Computed values

The reaction nPrCOOH → C4H7O2* + H* (nPrCOOH = butanoic acid) on amorphous Al₂O₃ surface bearing 7.2 OH groups per nm² (cell footprint 1.11 nm², gas pressure set to 10 Pa) was studied in transition-state theory on rev-vdW-DF2//r2SCAN+rVV10 (remark: this method missed its lab check on sticking probabilities; one patch of a glass that a learned potential made; other bonds change too; the product can fall back, so it assumes a further step that takes 1 s; the slab has a lower form), where its log10 of the net rate per site in s⁻¹, ignoring competing reactions (150 °C) equals 0.6, its log10 of the net rate per site in s⁻¹, ignoring competing reactions (250 °C) equals -1.0, its log10 of the net rate per site in s⁻¹, ignoring competing reactions (350 °C) equals -3.2 and its log10 of the net rate per site in s⁻¹, ignoring competing reactions (450 °C) equals -4.8.
The reaction OH* + Hacac → acac* + H2O (Hacac = acetylacetone (enol)) on amorphous HfO₂ surface bearing 6.7 OH groups per nm² (cell footprint 1.19 nm², gas pressure set to 10 Pa) was studied in transition-state theory on rev-vdW-DF2//r2SCAN+rVV10 (remark: this method missed its lab check on sticking probabilities; one patch of a glass that a learned potential made), where its log10 of the net rate per site in s⁻¹, ignoring competing reactions (150 °C) equals 4.4, its log10 of the net rate per site in s⁻¹, ignoring competing reactions (250 °C) equals 4.3, its log10 of the net rate per site in s⁻¹, ignoring competing reactions (350 °C) equals 4.0 and its log10 of the net rate per site in s⁻¹, ignoring competing reactions (450 °C) equals 3.6.
The reaction [C4H9S]* + Mo(cht)(CO)3 → [C4H9S]Mo(cht)(CO)2* + CO (Mo(cht)(CO)3 = tricarbonyl(cycloheptatriene)molybdenum) at a full inhibitor layer of butanethiol (bound by BuSH → C4H9S* + ½ H2; 5.6 per nm²) on pristine (100) surface of TiN (cell footprint 1.78 nm², gas pressure set to 10 Pa) was studied in transition-state theory on rev-vdW-DF2//r2SCAN+rVV10 (remark: not checked against measurements; from a constrained structure, not a true saddle; its electronic state is in doubt; the final products' energy is unknown; the reference layer relaxed to a lower form; with estimated vibrations), where its log10 of the net rate per site in s⁻¹, ignoring competing reactions (150 °C) equals -66.0, its log10 of the net rate per site in s⁻¹, ignoring competing reactions (250 °C) equals -54.0 and its log10 of the net rate per site in s⁻¹, ignoring competing reactions (350 °C) equals -45.8.
The reaction C6H11O* + H* → C6H12O at a full inhibitor layer of 3-hexyne (bound by hexyne + H* → C6H11*; 2.7 per nm²) on amorphous TiO₂ surface bearing 4.1 OH groups per nm² (1.46 nm² supercell) was studied in transition-state theory on rev-vdW-DF2//r2SCAN+rVV10 (remark: r2SCAN+rVV10 missed its lab check on layers' densities and losses; one patch of a glass that a learned potential made; the loss may only thin the layer), where its log10 of the net rate per site in s⁻¹, ignoring competing reactions (150 °C) equals -3.0, its log10 of the net rate per site in s⁻¹, ignoring competing reactions (250 °C) equals 1.3, its log10 of the net rate per site in s⁻¹, ignoring competing reactions (350 °C) equals 4.1 and its log10 of the net rate per site in s⁻¹, ignoring competing reactions (450 °C) equals 6.2.
Within transition-state theory on ωB97M-V//r2SCAN+rVV10, the reaction O-[C4H12NSi]* + Hf(NMe2)4 → O-Hf(NMe2)3* + [C4H12NSi]NMe2 (Hf(NMe2)4 = tetrakis(dimethylamido)hafnium) at a full inhibitor layer of bis(dimethylamino)dimethylsilane (bound by SiMe2(NMe2)2 + H* → SiC4H12N* + C2H7N; 2.1 per nm²) on amorphous SiO₂ surface bearing 4.1 OH groups per nm² (cell footprint 1.45 nm², gas pressure set to 10 Pa) (remark: not checked against measurements; one patch of a glass that a learned potential made; the slab has a lower form; with estimated vibrations) is found to have a log10 of the net rate per site in s⁻¹, ignoring competing reactions (150 °C) of -15.7, a log10 of the net rate per site in s⁻¹, ignoring competing reactions (250 °C) of -13.5 and a log10 of the net rate per site in s⁻¹, ignoring competing reactions (350 °C) of -11.9.
The reaction Ru(tmm)(CO)3 → Ru(tmm)(CO)2* + CO (Ru(tmm)(CO)3 = tricarbonyl(trimethylenemethane)ruthenium) at a full inhibitor layer of (dimethylamino)trimethylsilane (bound by SiMe3(NMe2) + H* → SiC3H9* + C2H7N; 3.0 per nm²) on hydroxylated monoclinic ZrO₂(1̄11) with 4.5 bridging OH nm⁻² (cell footprint 1.33 nm², gas pressure set to 10 Pa) was studied in transition-state theory on r2SCAN+rVV10 (remark: not checked against measurements; from a constrained structure, not a true saddle; the final products' energy is unknown; with estimated vibrations), where its log10 of the net rate per site in s⁻¹, ignoring competing reactions (150 °C) equals -43.2, its log10 of the net rate per site in s⁻¹, ignoring competing reactions (250 °C) equals -35.1 and its log10 of the net rate per site in s⁻¹, ignoring competing reactions (350 °C) equals -29.6.
The reaction Ru(tmm)(CO)3 → Ru(tmm)(CO)2* + CO* (Ru(tmm)(CO)3 = tricarbonyl(trimethylenemethane)ruthenium) at a full inhibitor layer of butanethiol (bound by BuSH → C4H9S* + H*; 5.1 per nm²) on bare C54-TiSi2(001) (1.57 nm² cell, gas at 10 Pa) was studied in transition-state theory on rev-vdW-DF2//r2SCAN+rVV10 (remark: not checked against measurements; a surface atom is drawn up, over an unknown barrier; from a constrained structure, not a true saddle; other bonds change too; the final products' energy is unknown; the slab has a lower form; with estimated vibrations), where its log10 of the net rate per site in s⁻¹, ignoring competing reactions (150 °C) equals -45.9, its log10 of the net rate per site in s⁻¹, ignoring competing reactions (250 °C) equals -37.6 and its log10 of the net rate per site in s⁻¹, ignoring competing reactions (350 °C) equals -31.9.
Within transition-state theory on optB88-vdW//r2SCAN+rVV10, the reaction [C4H10O3Si]H* + Ru(EtCp)2 → [C4H10O3Si]Ru(EtCp)* + EtCpH (Ru(EtCp)2 = bis(ethylcyclopentadienyl)ruthenium) at a full inhibitor layer of butyltrihydroxysilane (bound by Si(nBu)(OH)3 + NH2* → SiC4H11O3* + NH3; 3.4 per nm²), less one molecule per cell, on a-Si₃N₄ surface bearing 4.3 NH₂ groups and 4.3 NH groups per nm² (cell footprint 1.16 nm², gas pressure set to 10 Pa) (remark: not checked against measurements; its edge-sharing tetrahedra may be unusually reactive; one patch of a glass that a learned potential made; the product can fall back, so it assumes a further step that takes 1 s; the reference layer relaxed to a lower form; the slab has a lower form; with estimated vibrations) is found to have a log10 of the net rate per site in s⁻¹, ignoring competing reactions (150 °C) of -14.3, a log10 of the net rate per site in s⁻¹, ignoring competing reactions (250 °C) of -11.2 and a log10 of the net rate per site in s⁻¹, ignoring competing reactions (350 °C) of -8.4.
The reaction MoO2Cl2 → MoO2Cl2* (between the inhibitors) at a full inhibitor layer of butylamine (bound by BuNH2 → C4H10N* + ½ H2; 5.9 per nm²), less one molecule per cell, on clean Mo(110) surface (cell footprint 1.54 nm², gas pressure set to 10 Pa) was studied in transition-state theory on rev-vdW-DF2//r2SCAN+rVV10 (remark: not checked against measurements; from a constrained structure, not a true saddle; the adsorbed precursor is ionized, so this holds only at about one per cell; the inhibitors move aside, over an unknown barrier; the top may be a constrained point on the way into the layer; with estimated vibrations), where its log10 of the net rate per site in s⁻¹, ignoring competing reactions (250 °C) equals -7.1, its log10 of the net rate per site in s⁻¹, ignoring competing reactions (400 °C) equals -5.6 and its log10 of the net rate per site in s⁻¹, ignoring competing reactions (550 °C) equals -4.6.
The reaction [C2H5O]* + Ru(tmm)(CO)3 → [C2H5O]Ru(tmm)(CO)2* + CO (Ru(tmm)(CO)3 = tricarbonyl(trimethylenemethane)ruthenium) at a full inhibitor layer of ethanol (bound by EtOH + OH* → C2H5O* + H2O; 4.7 per nm²), less one molecule per cell, on amorphous Ta₂O₅ surface bearing 4.7 OH groups per nm² (cell footprint 1.27 nm², gas pressure set to 10 Pa) was studied in transition-state theory on r2SCAN+rVV10 (remark: not checked against measurements; an unconfirmed saddle; one patch of a glass that a learned potential made; the slab has a lower form; with estimated vibrations), where its log10 of the net rate per site in s⁻¹, ignoring competing reactions (150 °C) equals -16.0, its log10 of the net rate per site in s⁻¹, ignoring competing reactions (250 °C) equals -13.2 and its log10 of the net rate per site in s⁻¹, ignoring competing reactions (350 °C) equals -11.3.
The reaction O-H* + Ru(tmm)(CO)3 → O-Ru(CO)3(tmm·H)* (Ru(tmm)(CO)3 = tricarbonyl(trimethylenemethane)ruthenium) at a full inhibitor layer of acetic acid (bound by AcOH + OH* → C2H3O2* + H2O; 3.4 per nm²), less one molecule per cell, on native oxide of tungsten, modeled as amorphous WO₃ with 4.1 OH per nm² (cell footprint 1.46 nm², gas pressure set to 10 Pa) was studied in transition-state theory on optB88-vdW//r2SCAN+rVV10 (remark: not checked against measurements; from a constrained structure, not a true saddle; one patch of a glass that a learned potential made; the product can fall back, so it assumes a further step that takes 1 s; with estimated vibrations), where its log10 of the net rate per site in s⁻¹, ignoring competing reactions (150 °C) equals -4.6, its log10 of the net rate per site in s⁻¹, ignoring competing reactions (250 °C) equals -6.4 and its log10 of the net rate per site in s⁻¹, ignoring competing reactions (350 °C) equals -7.6.
Within transition-state theory on HSE06-D3(BJ)//r2SCAN+rVV10, the reaction N-H* + Ge2H6 → N-GeH2(GeH3)* + H2 on amorphous Si2N2O with 1.7 NH2, 3.4 OH and 3.4 NH per nm² (1.18 nm² cell, gas at 10 Pa) (remark: r2SCAN+rVV10 missed its lab check on sticking probabilities; its edge-sharing tetrahedra may be unusually reactive; one patch of a glass that a learned potential made; the slab has a lower form; with estimated vibrations) is found to have a log10 of the net rate per site in s⁻¹, ignoring competing reactions (150 °C) of -16.1, a log10 of the net rate per site in s⁻¹, ignoring competing reactions (250 °C) of -13.2, a log10 of the net rate per site in s⁻¹, ignoring competing reactions (350 °C) of -11.2 and a log10 of the net rate per site in s⁻¹, ignoring competing reactions (450 °C) of -9.7.
Within transition-state theory on optB88-vdW//r2SCAN+rVV10, the reaction MoO2Cl2 → MoO2Cl* + Cl* at a full inhibitor layer of acetylacetone (enol) (bound by Hacac → C5H7O2* + ½ H2; 2.4 per nm²), less one molecule per cell, on bare Pt(111) (1.67 nm² cell, gas at 10 Pa) (remark: not checked against measurements; the product can fall back, so it assumes a further step that takes 1 s; with estimated vibrations) is found to have a log10 of the net rate per site in s⁻¹, ignoring competing reactions (250 °C) of 0.1, a log10 of the net rate per site in s⁻¹, ignoring competing reactions (400 °C) of -1.7 and a log10 of the net rate per site in s⁻¹, ignoring competing reactions (550 °C) of -3.7.
The reaction HfCp2Cl2 → Hf(C5H5)2Cl* + Cl* (HfCp2Cl2 = dichlorobis(cyclopentadienyl)hafnium) at a full inhibitor layer of acetic acid (bound by AcOH → C2H3O2* + ½ H2; 7.6 per nm²), less one molecule per cell, on clean Ru(0001) surface (cell footprint 1.57 nm², gas pressure set to 10 Pa) was studied in transition-state theory on r2SCAN+rVV10 (remark: not checked against measurements; a product has no bond to the surface, and might desorb; an unconfirmed saddle; the product can fall back, so it assumes a further step that takes 1 s; with estimated vibrations), where its log10 of the net rate per site in s⁻¹, ignoring competing reactions (150 °C) equals -16.2, its log10 of the net rate per site in s⁻¹, ignoring competing reactions (250 °C) equals -13.6 and its log10 of the net rate per site in s⁻¹, ignoring competing reactions (350 °C) equals -12.4.
Within transition-state theory on optB88-vdW//r2SCAN+rVV10, the reaction N-H* + HfCp(OMe)3 → N-Hf(C5H5)(OMe)2* + MeOH (HfCp(OMe)3 = (cyclopentadienyl)trimethoxohafnium) on AlN(0001) with 3/4 ML NH₂ and 1/4 ML NH₃ on the top-layer Al atoms (cell footprint 1.00 nm², gas pressure set to 10 Pa) (remark: r2SCAN+rVV10 missed its lab check on sticking probabilities; a lower path may exist; the polar slab has an unscreened field) is found to have a log10 of the net rate per site in s⁻¹, ignoring competing reactions (150 °C) of -10.3, a log10 of the net rate per site in s⁻¹, ignoring competing reactions (250 °C) of -9.4, a log10 of the net rate per site in s⁻¹, ignoring competing reactions (350 °C) of -8.7 and a log10 of the net rate per site in s⁻¹, ignoring competing reactions (450 °C) of -8.2.
The reaction [C5H7O2]* + HfCpCl3 → Cl* + [C5H7O2]Hf(C5H5)Cl2* (HfCpCl3 = trichloro(cyclopentadienyl)hafnium) at a full inhibitor layer of acetylacetone (enol) (bound by Hacac → C5H7O2* + ½ H2; 2.7 per nm²) on clean Cu(111) surface (cell footprint 1.48 nm², gas pressure set to 10 Pa) was studied in transition-state theory on rev-vdW-DF2//r2SCAN+rVV10 (remark: not checked against measurements; a product has no bond to the surface, and might desorb; from a constrained structure, not a true saddle; the top may be a constrained point on the way into the layer; with estimated vibrations), where its log10 of the net rate per site in s⁻¹, ignoring competing reactions (150 °C) equals -5.0, its log10 of the net rate per site in s⁻¹, ignoring competing reactions (250 °C) equals -4.4 and its log10 of the net rate per site in s⁻¹, ignoring competing reactions (350 °C) equals -4.0.
The reaction O-H* + MoCl5 → O-MoCl4* + HCl at a full inhibitor layer of 3-hexyne (bound by hexyne + H* → C6H11*; 2.7 per nm²) on amorphous MoO₃ with 4.1 OH/nm² (model of the native oxide on Mo) (cell footprint 1.46 nm², gas pressure set to 10 Pa) was studied in transition-state theory on r2SCAN+rVV10 (remark: not checked against measurements; a higher saddle may lie on the way; from a constrained structure, not a true saddle; one patch of a glass that a learned potential made; the products lie above the transition state; the separated products may be too high; with estimated vibrations), where its log10 of the net rate per site in s⁻¹, ignoring competing reactions (250 °C) equals -0.3, its log10 of the net rate per site in s⁻¹, ignoring competing reactions (400 °C) equals -0.3 and its log10 of the net rate per site in s⁻¹, ignoring competing reactions (550 °C) equals -0.3.
The reaction Ge-H* + SiH2Cl2 → Ge-SiH2Cl* + HCl on H-terminated Ge(100)-(2×1), one H per surface dimer atom (cell footprint 1.28 nm², gas pressure set to 10 Pa) was studied in transition-state theory on rev-vdW-DF2//r2SCAN+rVV10 (remark: this method missed its lab check on sticking probabilities; with estimated vibrations), where its log10 of the net rate per site in s⁻¹, ignoring competing reactions (150 °C) equals -14.7, its log10 of the net rate per site in s⁻¹, ignoring competing reactions (250 °C) equals -11.7, its log10 of the net rate per site in s⁻¹, ignoring competing reactions (350 °C) equals -9.7 and its log10 of the net rate per site in s⁻¹, ignoring competing reactions (450 °C) equals -8.2.
Within transition-state theory on r2SCAN+rVV10, the reaction Hf(NMe2)4 → Hf(NMe2)3* + NMe2* (Hf(NMe2)4 = tetrakis(dimethylamido)hafnium) at a full inhibitor layer of butanethiol (bound by BuSH → C4H9S* + ½ H2; 6.1 per nm²) on clean Co(0001) surface (cell footprint 1.47 nm², gas pressure set to 10 Pa) (remark: not checked against measurements; a structure isn't fully relaxed; a surface atom is drawn up, over an unknown barrier; an inhibitor lifts off the surface, over an unknown barrier; from a constrained structure, not a true saddle; includes a rearrangement of the surface; the final products' energy is unknown; the inhibitors move aside, over an unknown barrier; with estimated vibrations) is found to have a log10 of the net rate per site in s⁻¹, ignoring competing reactions (150 °C) of -53.3, a log10 of the net rate per site in s⁻¹, ignoring competing reactions (250 °C) of -44.2 and a log10 of the net rate per site in s⁻¹, ignoring competing reactions (350 °C) of -37.9.
Within transition-state theory on HSE06-D3(BJ)//r2SCAN+rVV10, the reaction Si-H* + MoO2Cl2 → Si-Cl* + MoHO2Cl at a full inhibitor layer of butylphosphonic acid (bound by BuPO3H2 + H* → PC4H10O3* + H2; 5.1 per nm²), less one molecule per cell, on H-terminated Si(100)-(2×1), one H per surface dimer atom (cell footprint 1.18 nm², gas pressure set to 10 Pa) (remark: not checked against measurements; from a constrained structure, not a true saddle; with estimated vibrations) is found to have a log10 of the net rate per site in s⁻¹, ignoring competing reactions (250 °C) of -5.3, a log10 of the net rate per site in s⁻¹, ignoring competing reactions (400 °C) of -4.2 and a log10 of the net rate per site in s⁻¹, ignoring competing reactions (550 °C) of -3.5.